## CaGeBr4 [R-3m, no. 166]
r2SCAN+rVV10 results
volume: 30.6 Å³/atom

## ScHf3N5 [Cm]
an optimally tuned hybrid (PBE-based) results
tuned share of exact exchange at short range: 12.8 %
spread of the Wannier function that it's tuned on: 2.22 Å²

## Rb2WO4 [C2/m, no. 12]
GGA-PBE results
formation energy: -2.21 eV/atom

## TmCrTeO6 [P-31c, no. 163]
r2SCAN+U results
remark: 4f moments left out
magnetic moment: 0.00 μB/atom

## Li3Rh2H9 [P-3m1, no. 164]
r²SCAN results
volume: 8.2 Å³/atom

## Ca3La2N3 [I4/mmm, no. 139]
HSE results
formation energy: -0.91 eV/atom

## BaHgO2 [P63/mmc, no. 194]
the Bethe-Salpeter equation (on r2SCAN's bands) results
binding energy of the lowest singlet exciton by the Bethe-Salpeter equation: 1.136 eV
height of the first bright exciton above the lowest singlet: 822 meV
total oscillator strength of the first bright exciton: 0.28 per nm³
best-polarised oscillator strength of the first bright exciton: 0.8 per nm³
height of the lowest singlet exciton above the lowest triplet: 402.3 meV

## BaLaF4 [P4/mmm, no. 123]
r²SCAN results
volume: 18.6 Å³/atom